r²SCAN with the RPA's correction run on Ta4C3N in Pm-3m, neutral Ta vacancy finished: formation energy of a neutral vacancy of the least electronegative element, including the random phase approximation correction = 2.34 eV
r²SCAN with the RPA's correction run on rock-salt TiN in Fm-3m, neutral Ti vacancy finished: formation energy of a neutral vacancy of the least electronegative element, including the random phase approximation correction = 3.36 eV